crystal; symmetry; case; functional; remark; result
fluorinated MgO(111), with 13.1 F per nm²; -; reaction Mg* + 2 F* + 2 HCl(g) → Mg vacancy + MgCl2(g) + 2 HF(g) at a top Mg atom (originally bonded to 3 O and 3 F), 1.22 nm² supercell; r2SCAN+rVV10; this method missed its lab check on which materials etch; ΔE_rxn per atom removed (overall reaction) 6.74 eV
cubic diamond (carbon); -; La_C, defect charge of -1; r2SCAN + T-matrix; not checked against measurements; frequency of the lowest phonon-scattering resonance, sharp or broad, determined from scattering phase shifts 4.3 THz
non-crystalline In–Ga–Zn oxide with [In]:[Ga]:[Zn] = 5:1:6; -; "O atom (neighbours Zn at 2.01 Å (which has 4 O), Zn at 2.03 Å (5 O), Zn at 2.04 Å (3 O), Zn at 2.05 Å (5 O); 3.37 Å from the defect) at an O vacancy with one H 2.4 Å away (charge -1; as H on metal; the missing O was bonded to 1 In and 2 Zn; the metals nearest to the vacant site are Zn at 1.5 Å, Zn at 1.6 Å, In at 2.4 Å, Zn at 2.8 Å and Zn at 2.9 Å)"; HSE06 ΔSCF on r2SCAN geometries; "not checked against measurements; a learned potential made the glass; it may ionize in a larger cell; metals trap two of the electrons, and in HSE06 such forms are almost never as stable as charge +1; without the cell's charged background, about 0.2 eV higher per unit of positive charge"; XPS chemical shift ΔE_b of the O 1s level relative to its mean in the defect-free film -0.62 eV
Si2N2O (disilicon dinitride oxide); -; struck N lattice atom, sinoite-type, c < b < a setting, 3-coordinated by Si, 200-atom cell, T = 0 K, PKA direction ~3° from [100], 59° from the closest bond direction, passing 1.1 Å from the O atom 2.5 Å ahead, one run, E_PKA = 18.8 eV; r2SCAN molecular dynamics; -; "excess potential energy over the defect-free crystal at t = 26.95 fs 14.24 eV; excess potential energy over the defect-free crystal at t = 38.87 fs 15.15 eV; excess potential energy over the defect-free crystal at t = 59.47 fs 15.24 eV; excess potential energy over the defect-free crystal at t = 89.31 fs 14.43 eV; excess potential energy over the defect-free crystal at t = 131.42 fs 13.95 eV; excess potential energy over the defect-free crystal at t = 194.57 fs 13.29 eV"
Si(100)-(2×1), with one H on each dimer atom; -; one impact of a neutral 15 eV Ar atom, incident along the normal, aimed at a point 0.1 Å from the middle of the widest gap between the top atoms, on a line that passes 1.91 Å from Si 1.2 Å below the top and 0.15 Å from Si 2.5 Å below the top, slab at 0 K, depths below the host's highest atom, negative above it; r2SCAN molecular dynamics; one trajectory, not a mean; "distance from the impinging particle to its closest neighbor after 1.3 fs of simulation time 3.04 Å; distance from the impinging particle to its closest neighbor after 8.9 fs of simulation time 2.82 Å; distance from the impinging particle to its closest neighbor after 16.6 fs of simulation time 2.76 Å; distance from the impinging particle to its closest neighbor after 24.3 fs of simulation time 2.82 Å; distance from the impinging particle to its closest neighbor after 32.3 fs of simulation time 2.42 Å; distance from the impinging particle to its closest neighbor after 41.5 fs of simulation time 2.08 Å"
GaF3(01-12) (5-fold-coordinated site); -; reaction Ga(NMe3)* + 3 F* → Ga vacancy + GaF3(NMe3)(g) at a top Ga atom (originally bonded to 5 F), 2.01 nm² supercell; rev-vdW-DF2//r2SCAN+rVV10; not checked against measurements; etch product desorption energy 3.73 eV
aqueous-phase attack of the H2F3⁻ ion that cleaves the Si–N bond of Si(OH)F2-NHSiH3 (a cluster representing silicon nitride); -; explicit solvation by 3 further H2O, 1 mol dm⁻³ etchant, by an associative mechanism; ωB97M-V/SMD//B3LYP-D4; "this method missed its lab check; the change with temperature is unreliable; ωB97M-V's Si-N barriers are far below those from measured etch rates"; "activation free energy at 80 °C (largest rise from the reactants or any earlier minimum) 35.1 kJ mol⁻¹; log10(k_Eyring/s⁻¹) per bond at 80 °C with 1 mol/L etchant 7.7"
fluorine incorporated in place of oxygen in an amorphous oxide of In, Ga and Zn in the atomic ratio 3:1:2; -; at an O site with original In–O bond lengths of 2.03, 2.05 and 2.08 Å; HSE06; "a learned potential made the glass; not checked against measurements; one site in one model"; Fermi level, counted upwards from the conduction band minimum, at which the ion takes two electrons and parts into a neutral O vacancy and a distant ion (charge +1) 0.28 eV
one Au atom adsorbed on the Al(111) slab with an applied equibiaxial tensile strain of 3%; -; -; transition-state theory on r2SCAN+rVV10; not checked against measurements; "rate constant k_hop(25 °C) per path, easiest direction 2.3e+10 s⁻¹; rate constant k_hop(100 °C) per path, easiest direction 5.4e+10 s⁻¹"
amorphous oxide of Ga and Zn in the atomic ratio 2:1; -; "Ga atom (bonded to 4 O; 3.61 Å from the defect) at an O vacancy with one H 3.4 Å away (charge +1; as H on metal; the missing O was bonded to 2 Ga and 1 Zn; the metals nearest to the vacant site are Ga at 1.7 Å, Ga at 2.0 Å, Zn at 2.1 Å, Ga at 3.3 Å and Zn at 3.4 Å)"; LAK on r2SCAN geometries; "such values missed their lab check; a learned potential made the glass; the sign means little, as η is near 1"; ⁷¹Ga C_Q 9.5 MHz
gaseous TeCl(NEtMe); -; name: chloro(ethylmethylamido)tellurium; binary-encounter-Bethe (BEB) theory on Hartree-Fock orbitals with an ωB97M-V threshold; this method missed its lab check; peak electron-impact TICS 18.0 Å²
cubic OsAl; Pm-3m, no. 221; vacancy-assisted silicon migration, initial configuration Si on Os site plus V(Os), ground-state pair has Si shifted to the Al site; PBEsol on r2SCAN geometries; "not checked against measurements; the host rearranges differently round the pair and the lone vacancy"; impurity–vacancy binding energy (positive if attractive) 0.96 eV
ferroelectric orthorhombic hafnia; -; W_Hf, N↑ − N↓ equivalent to 1 μB at q = -5 and 0 μB at q = -6; HISS; "one charge is never the lowest (negative U); the same atoms are lower as another defect; an unsure charge correction"; "generalized coordinate change ΔQ, charge states -5/-6 7.16 amu^½ Å; largest atomic displacement between the -5 and -6 charge states 0.42 Å"
bcc Mo asymmetric Σ75 (3 -4 0)/(2 -11 10) GB, 52.2° misorientation, with interstitial S; -; stability rank 49 (of 93 sites, from the most stable down) by ML interatomic potential, 0.67 solute atoms per nm² of area; LAK + Landauer transport; the same calculation in r2SCAN missed its lab check on pure metals' clean boundaries; "added area-specific resistance vs. the undoped boundary 0.050 fΩ m²; Sharvin-corrected specific resistance 1.05 fΩ m²; mean reflection coefficient for electrons arriving from the (3 -4 0) grain 54.7 %; mean reflection coefficient for electrons arriving from the (2 -11 10) grain 54.0 %; conductance per area from the Landauer formula 0.5185 ×10¹⁵ S/m²"
gas-phase ion-pair formation e⁻ + LaCl3(NMe3) → LaCl2(NMe3)⁺ + Cl⁻ + e⁻; -; -; r2SCAN-D4//ωB97X-D3(BJ); not checked against measurements; thermochemical threshold at 0 K 6.98 eV
amorphous oxide of In and Zn in the atomic ratio 2:1; -; Zn atom (bonded to 4 O at 1.89 to 2.00 Å), defect-free, melt-quenched sample 7; HSE06 on r2SCAN geometries; "such values missed their lab check; a learned potential made the glass"; ⁶⁷Zn C_Q 21.7 MHz
Pt(111) clean surface; -; "reaction NMe2* → NMe* + CH3* (ligand's decomposition on a metal; following HNMe2 → NMe2* + H), 1.07 nm² supercell"; r2SCAN+rVV10; its electronic state is in doubt; "q_B(reacting C, TS) -0.06 e; q_B(reacting N, TS) -0.77 e"
amorphous InGaZnO4; -; "Ga atom (neighbours O at 1.90, 1.90, 1.94 and 2.03 Å; H at 1.66 Å; nearest metal Ga at 2.82 Å; 1.66 Å from the defect) at an O vacancy holding one H (charge -1; as H on metal; the missing O was bonded to 2 Ga and 1 Zn; nearest metals Ga at 1.4 Å, Zn at 1.9 Å, Ga at 2.3 Å, Ga at 3.0 Å and Zn at 3.4 Å)"; HSE06 on r2SCAN geometries; "such values missed their lab check; a learned potential made the glass; it may ionize in a larger cell; metals trap two of the electrons, and in HSE06 such forms are almost never as stable as charge +1"; "⁷¹Ga C_Q -22.6 MHz; EFG tensor asymmetry 0.75"
amorphous Si3N4 surface terminated with 4.3 NH2 and 4.3 NH per nm²; -; "etch step (*N)2SiF2 + HF(g) + HF(g) → (*N)SiF3 + *NH + HF(g) (HF breaking the Si-N back bond, with a second HF as the proton's relay; once the site has reacted with 1 HF), attack on the 1.71 Å bond of the Si with pre-reaction bonds to F (1.59, 1.60 Å) and N (1.71, 1.73 Å), in a cell of 1.16 nm²"; RPBE//r2SCAN+rVV10; "r2SCAN+rVV10 missed its lab check on barriers; a higher saddle may lie on the way; a proton is already shared or passed in the adsorbed state; its edge-sharing tetrahedra may be unusually reactive; one patch of a glass that a learned potential made; one site of one small amorphous model; the surface is metastable, as it has a lower form"; E_act (adsorbed reactants → TS) 1.18 eV
non-crystalline In–Ga–Zn oxide with [In]:[Ga]:[Zn] = 10:1:1; -; In atom (bonded to 6 O at 2.09 to 2.40 Å) (the lower in coupling of 2 such), defect-free, melt-quenched sample 6; r²SCAN; "such values missed their lab check, which had only other elements; a learned potential made the glass"; "indium-115 quadrupolar coupling C_Q -143 MHz; EFG tensor asymmetry 0.57"
hydroxylated α-Al2O3(0001) surface with 15.3 nm⁻² of bridging OH; -; "reaction O-H* + O-Al(OH)2* → (O)2Al(OH)* + H2O (condensation; following O-H* + AlMe3 → O-AlMe2* + CH4 and then O-AlMe2* + H2O → O-AlMe(OH)* + CH4 and then O-AlMe(OH)* + H2O → O-Al(OH)2* + CH4; the grafted Al is bonded to one O and one OH of the surface), cell area 1.37 nm²"; rev-vdW-DF2//r2SCAN+rVV10; not checked against measurements; "ΔE_rxn (to separated products) 0.89 eV; reaction energy at the most stable site found, to the separated products 0.25 eV; energy of reaction to the adsorbed products, without desorption 0.35 eV; desorption energy E_des of the gaseous product 0.54 eV"
interstitial H in amorphous In-Sn-O with an In/Sn atomic ratio of 5/1; -; q = +1, hydroxyl site: O coordinated by In (2.21 Å), In (2.24 Å), In (2.47 Å), next O 2.32 Å away from H; r²SCAN; "a learned potential made the glass; this method's wavenumbers just missed their lab check"; "O-H stretching frequency in the harmonic approximation 3620 cm⁻¹; O–H distance 0.974 Å; net atomic charge of H from Bader analysis 0.58 e"
monoclinic zirconium dioxide; -; Ca_Zr-F_O, charge 0, spin 1/2, on the O site with 3 Zr at a mean 2.09 Å, about C1 symmetry, nucleus: Zr with 7 O at 2.04 to 2.35 Å, 2.06 Å from the atom with the most spin; PBEsol on HSE06 geometries; this charge is never the stable one; "C_Q(⁹¹Zr) 25.7 MHz; local spin population from Voronoi analysis -0.012 electrons"
polar orthorhombic (Pca21) Hf0.5Zr0.5O2 with Ba on 3.12% of the cation sites and compensating vacancies on 1.56% of the O sites; -; (001) film at +1% biaxial strain, one quasi-random Zr16Hf15BaO63 cell, uniform polarization reversal with the polar and spacer layers swapping roles; r2SCAN+rVV10; -; "mean displacement of the anion sublattice relative to the cation sublattice 0.516 Å; Z* of an anion averaged over its travel -1.92 e"
the gas-phase protolysis Co(CH2CHCH2)(CO)3 + (CH3)2NNH2 → Co(CH3N(CH3)NH)(CO)3 + CH3CHCH2; -; -; PBE0-D3(BJ)//ωB97X-D3(BJ); the same calculation in ωB97M-V missed its lab check on activation energies; Δ‡H at 298 K (singlet PES, referenced to separated reactants) 80.4 kJ mol⁻¹
amorphous oxide of In and Ga in the atomic ratio 2:1; -; "Ga atom (neighbours O at 1.89, 1.89, 1.90 and 2.16 Å; H at 1.69 Å; nearest metal Ga at 3.09 Å; 1.69 Å from the defect) at interstitial H (charge -1; as H on metal; nearest metals Ga at 1.7 Å, In at 2.2 Å, In at 2.8 Å, Ga at 2.9 Å and Ga at 3.1 Å)"; LAK on r2SCAN geometries; "such values missed their lab check; a learned potential made the glass; the structure isn't a minimum in HSE06; usually not the lowest form at this charge"; "⁷¹Ga C_Q -7.3 MHz; EFG tensor asymmetry 0.79"
germanium (100) surface (2×1) whose dimers each carry one hydrogen atom and one OH group, with all the groups on the same side of the row; -; I atom (bonded to Ge of the surface) of reacted SiH2I2 (split into H3IO2Si (with H2O2 from the slab, with no bond to the surface), H (on Ge) and I (on Ge)), θ = 0.78 nm⁻²; r2SCAN ΔSCF on r2SCAN+rVV10 geometries; "not checked against measurements; other products may be lower"; "E_B(I 3d5/2) − E_B(I 3d5/2, I bonded to Si in SiH2I2 gas) -2.27 eV; initial-state contribution to the I 3d5/2 core-level shift relative to I bonded to Si in gas-phase SiH2I2 -0.16 eV; final-state relaxation contribution to the I 3d5/2 chemical shift from iodine bonded to silicon in the free SiH2I2 molecule -2.11 eV"
polar orthorhombic (Pca21) Hf0.5Zr0.5O2 with Al on 6.25% of the cation sites and compensating vacancies on 1.56% of the O sites; -; (001) film at +1% biaxial strain, one quasi-random Hf15Zr15Al2O63 cell, uniform polarization reversal through the tetragonal structure; r2SCAN+rVV10; "not checked against measurements; the tetragonal structure is distorted"; "polarization switching barrier 42.2 meV per formula unit; energy offset of the reversed-polarization state from the starting state, without dopant migration 35.0 meV per formula unit; c-axis spontaneous polarization, half the polarization change on switching 39.4 μC cm⁻²"
Ge4SeS3; P-1; interstitial P, an ordered alloy; DD-RSH-CAM; "a lower state may be missing; may be too deep; a charge may not be stable; a less sure level; this method missed its lab check"; "transition level ε(1+/0) measured from the VBM 0.26 eV; transition level ε(1+/0) measured down from the CBM 1.31 eV"
amorphous oxide of In and Zn in the atomic ratio 1:3; -; "O atom (bonded to 4 Zn; 3.66 Å from the defect) at interstitial H (charge +1; as a hydroxyl; nearest metals Zn at 2.4 Å, Zn at 2.4 Å, Zn at 2.6 Å, In at 2.6 Å and In at 2.9 Å)"; r²SCAN; "such values missed their lab check; a learned potential made the glass"; "¹⁷O C_Q -2.13 MHz; EFG tensor asymmetry 0.80"
the gas-phase ligand exchange BBr3 + SiH(CH3)3 → BHBr2 + SiBr(CH3)3; -; -; PW6B95-D3(BJ)//ωB97X-D3(BJ); not checked against measurements; Δ‡H at 298 K (singlet PES, referenced to separated reactants) 38.0 kJ mol⁻¹
Li and Ti co-doped wurtzite GaN (12.5% and 25% of cation sites, respectively); -; σ = 0, Ga30Ti12Li6N48 SQS (one configuration), lowest path found for P reversal of 48 f.u., no constraint on the path; PBEsol; not checked against measurements; polarization switching barrier 58.8 meV per formula unit